Calculated properties

(101)-oriented α-cristobalite SiO2 with a single-silanol surface concentration of 4.9 × 10¹⁴ cm⁻², Sb atom (in C6H18Cl2GeSbSi2; bonded to Ge and 2 Si) of the adsorbed product of the step O-GeCl3* + Sb(SiMe3)3 → O-GeCl2(Sb(SiMe3)2)* + SiMe3Cl (earlier: GeCl4 binds at O-H and loses Cl as HCl), adsorbate coverage of 0.61 per nm² | r2SCAN on r2SCAN+rVV10 geometries (remark: the product may have lower forms; less sure, as electrons probably drifted into a level that the hole pulls down) | Bader charge of Sb (with the core hole, counting its charge) -0.31 e | adsorbate's gain of Bader electrons with the core hole (which overstates the charge transfer) 0.12
TaC in Fm-3m, No. 225, Sb diffusion via vacancies, substitutional on the Ta site, paired with V_Ta | r²SCAN | Bader charge of Sb (at the transition state) 1.63 e | magnetic moment of Sb (at the transition state) 0 μB | relaxation volume (at the transition state) 11.2 Å³ | shortest Sb-C distance (at the transition state) 2.08 Å | shortest Sb-Ta distance (at the transition state) 2.58 Å
zinc-blende GaSb in F-43m, Sb on Ga's site, charge 0, atom: Sb with 4 Sb at 2.90 to 2.93 Å, part of the defect | r²SCAN | Bader charge of Sb (ground state) 0.17 e | change in the Bader charge of Sb (from the perfect crystal) 0.48 e
HfN in Fm-3m, No. 225, Sb interstitial migration | r²SCAN | Bader charge of Sb (in the lowest state) -1.44 e | magnetic moment of Sb (in the lowest state) 0 μB | relaxation volume (in the lowest state) 38.7 Å³ | shortest Sb-Hf distance (in the lowest state) 2.54 Å | shortest Sb-N distance (in the lowest state) 3.15 Å